First-principles data

Q: What does r²SCAN on HSE06 geometries give for a H–C defect pair (H$_\text{i}$–C$_\text{Si}$) in diamond cubic Si (charge 0, spin 1/2, about C3v symmetry, nucleus: Si with 4 Si at 2.34 to 2.36 Å, 3.55 Å from the atom with the most spin, mean of 3 alike)?
A: The site spin magnetisation (Voronoi-cell integration) is 0.031 electrons.